DFT results

| Formula | System | Functional | Remark | Result |
|---|---|---|---|---|
| amorphous multicomponent oxide with In, Ga and Zn cations in a mole ratio of 1:4:1 | Ga atom (bonded to 4 O at 1.81 to 1.89 Å) (the higher in coupling of 2 such), defect-free, quenched sample 8 | LAK on r²SCAN geometries | such values missed their lab check; a learned potential made the glass | ⁷¹Ga QCC (C_Q) -16.7 MHz |
| amorphous Ga-Zn-O with Ga:Zn = 1:1 | Ga atom (bonded to 5 O; to 4 O without the defect; 3.43 Å from the defect) at interstitial H (charge -1; as a hydroxyl; nearest metals Zn at 2.4 Å, Zn at 2.5 Å, Ga at 2.6 Å, Zn at 2.7 Å and Ga at 2.9 Å) | HSE06 on r²SCAN geometries | such values missed their lab check; a learned potential made the glass; metals trap two of the electrons; the sign means little, as η is near 1 | ⁷¹Ga QCC (C_Q) -8.8 MHz |
| amorphous multicomponent oxide with In, Ga and Zn cations in a mole ratio of 2:1:2 | Ga atom (bonded to 4 O; 3.30 Å from the defect) at interstitial H (charge +1; as a hydroxyl; nearest metals Zn at 2.5 Å, Zn at 2.6 Å, In at 2.8 Å, In at 2.8 Å and In at 3.2 Å) | HSE06 on r²SCAN geometries | such values missed their lab check; a learned potential made the glass; includes a lasting rearrangement of the glass | ⁷¹Ga QCC (C_Q) 18.3 MHz |
| amorphous In-Ga-O with In:Ga = 1:2 | Ga atom (bonded to 4 O; to 5 O without the defect; 2.02 Å from the defect) at an O vacancy (charge +2; the missing O was bonded to 1 In and 2 Ga; nearest metals Ga at 2.0 Å, Ga at 2.3 Å, In at 2.5 Å, Ga at 2.9 Å and Ga at 3.1 Å) | DFT-r2SCAN | such values missed their lab check; a learned potential made the glass | ⁷¹Ga QCC (C_Q) 15.8 MHz; electric-field-gradient (EFG) asymmetry η 0.50 |
| amorphous Ga-Zn-O with Ga:Zn = 5:1 | Ga atom (bonded to 4 O; 2.85 Å from the defect) at an O vacancy (charge 0; the missing O was bonded to 3 Ga; nearest metals Ga at 1.6 Å, Ga at 1.6 Å, Ga at 2.9 Å, Zn at 3.7 Å and Ga at 3.7 Å) | HSE06 on r²SCAN geometries | such values missed their lab check; a learned potential made the glass | ⁷¹Ga QCC (C_Q) 28.5 MHz |
| amorphous In-Ga-O with In:Ga = 1:5 | Ga atom (bonded to 5 O at 1.84 to 1.92 Å), defect-free, quenched sample 7 | r²SCAN with semicore states | such values missed their lab check; a learned potential made the glass | ⁷¹Ga QCC (C_Q) 17.9 MHz |
| amorphous In-Ga-Zn oxide (In:Ga:Zn = 3:1:1) | Ga atom (bonded to 5 O at 1.89 to 2.03 Å), defect-free, quenched sample 6 | LAK on r²SCAN geometries | such values missed their lab check; a learned potential made the glass | ⁷¹Ga QCC (C_Q) 17.9 MHz |
| amorphous Ga-Zn oxide (Ga:Zn = 1:2) | Ga atom (bonded to 4 O at 1.83 to 1.88 Å) (the higher in coupling of 2 such), defect-free, quenched sample 6 | LAK on r²SCAN geometries | such values missed their lab check; a learned potential made the glass; the sign means little, as η is near 1 | ⁷¹Ga QCC (C_Q) 12.3 MHz |
| amorphous multicomponent oxide with In, Ga and Zn cations in a mole ratio of 2:1:3 | Ga atom (bonded to 5 O at 1.89 to 2.03 Å), defect-free, quenched sample 4 | r²SCAN with semicore states | such values missed their lab check; a learned potential made the glass | ⁷¹Ga QCC (C_Q) 23.7 MHz |
| amorphous In-Ga-O with In:Ga = 1:1 | Ga atom (bonded to 4 O at 1.84 to 1.94 Å), defect-free, quenched sample 7 | r²SCAN with semicore states | such values missed their lab check; a learned potential made the glass; the sign means little, as η is near 1 | ⁷¹Ga QCC (C_Q) 24.2 MHz |
| amorphous In-Ga oxide (In:Ga = 2:1) | Ga atom (bonded to 4 O; 3.59 Å from the defect) at an O vacancy (charge 0; the missing O was bonded to 2 In and 2 Ga; nearest metals Ga at 1.6 Å, Ga at 1.7 Å, In at 2.6 Å, In at 2.8 Å and Ga at 3.4 Å) | HSE06 on r²SCAN geometries | such values missed their lab check; a learned potential made the glass; includes a lasting rearrangement of the glass | ⁷¹Ga QCC (C_Q) 23.6 MHz |
| amorphous Ga2O3 | Ga atom (bonded to 4 O; 3.59 Å from the defect) at an O vacancy holding two H (charge 0; as two H on metals; the missing O was bonded to 3 Ga; nearest metals Ga at 1.7 Å, Ga at 2.1 Å, Ga at 2.9 Å, Ga at 3.2 Å and Ga at 3.5 Å) | DFT-r2SCAN | such values missed their lab check; a learned potential made the glass | ⁷¹Ga QCC (C_Q) -12.1 MHz; electric-field-gradient (EFG) asymmetry η 0.23 |
| amorphous In-Ga-Zn oxide (In:Ga:Zn = 2:3:1) | Ga atom (neighbours O at 1.82, 1.82, 1.84 and 1.93 Å; nearest metal Ga at 3.27 Å; 2.44 Å from the defect) at interstitial H (charge +1; as a hydroxyl; nearest metals Ga at 2.4 Å, Ga at 2.7 Å, Ga at 2.7 Å, Ga at 3.4 Å and In at 3.5 Å) | HSE06 on r²SCAN geometries | such values missed their lab check; a learned potential made the glass | ⁷¹Ga QCC (C_Q) 16.9 MHz; electric-field-gradient (EFG) asymmetry η 0.45 |
| amorphous In-Ga oxide (In:Ga = 3:1) | Ga atom (bonded to 5 O; to 6 O without the defect; 2.23 Å from the defect) at an O vacancy (charge +2; the missing O was bonded to 2 In and 2 Ga; nearest metals Ga at 2.2 Å, Ga at 2.3 Å, In at 2.3 Å, In at 2.4 Å and Ga at 3.6 Å) | HSE06 on r²SCAN geometries | such values missed their lab check; a learned potential made the glass | ⁷¹Ga QCC (C_Q) 19.5 MHz |
| amorphous multicomponent oxide with In, Ga and Zn cations in a mole ratio of 1:2:1 | Ga atom (bonded to 4 O at 1.83 to 1.90 Å), defect-free, quenched sample 8 | r²SCAN with semicore states | such values missed their lab check; a learned potential made the glass; the sign means little, as η is near 1 | ⁷¹Ga QCC (C_Q) -20.6 MHz |
| amorphous Ga-Zn oxide (Ga:Zn = 2:1) | Ga atom (bonded to 4 O; 3.85 Å from the defect) at an O vacancy (charge 0; the missing O was bonded to 3 Ga; nearest metals Ga at 1.3 Å, Ga at 1.8 Å, Ga at 2.9 Å, Zn at 3.4 Å and Ga at 3.5 Å) | HSE06 on r²SCAN geometries | such values missed their lab check; a learned potential made the glass; includes a lasting rearrangement of the glass | ⁷¹Ga QCC (C_Q) 22.0 MHz |
| amorphous multicomponent oxide with In, Ga and Zn cations in a mole ratio of 4:1:1 | Ga atom (bonded to 4 O at 1.82 to 1.89 Å) (the higher in coupling of 2 such), defect-free, quenched sample 7 | LAK on r²SCAN geometries | such values missed their lab check; a learned potential made the glass | ⁷¹Ga QCC (C_Q) 13.1 MHz |
| amorphous multicomponent oxide with In, Ga and Zn cations in a mole ratio of 1:3:2 | Ga atom (with a share of the trapped electrons; neighbours O at 1.81, 1.93 and 1.99 Å; nearest metal Ga at 2.66 Å; 1.48 Å from the defect) at an O vacancy (charge 0; the missing O was bonded to 2 Ga and 1 Zn; nearest metals Ga at 1.5 Å, Ga at 1.5 Å, Zn at 2.0 Å, Ga at 2.9 Å and Zn at 3.5 Å) | HSE06 on r²SCAN geometries | such values missed their lab check; a learned potential made the glass | ⁷¹Ga QCC (C_Q) -25.1 MHz; electric-field-gradient (EFG) asymmetry η 0.65 |
| amorphous In-Ga-Zn oxide (In:Ga:Zn = 1:3:6) | Ga atom (bonded to 4 O; 3.11 Å from the defect) at an O vacancy (charge +2; the missing O was bonded to 1 Ga and 3 Zn; nearest metals Zn at 2.2 Å, Ga at 2.3 Å, Zn at 2.5 Å, Zn at 2.6 Å and Ga at 3.1 Å) | LAK on r²SCAN geometries | such values missed their lab check; a learned potential made the glass; includes a lasting rearrangement of the glass | ⁷¹Ga QCC (C_Q) -18.0 MHz |